PBE+U predicts that rhombohedral Eu3GeO5 (space group R3m) has an E_f of -2.9 eV atom⁻¹.

PBEsol gives monoclinic HfNbMo2 (space group P2/m) a ⟨dNN⟩ (Hf site, 14-fold coordination) of 2.996 angstrom.

rev-vdW-DF2 gives trigonal Ga2AlBN4 (space group P3m1) an average volume per atom of 9 Å^3/atom.

PET-OMat-S (machine-learned potential) gives orthorhombic CoNiCu (space group Fmm2) an E_f of 0.1 eV atom⁻¹.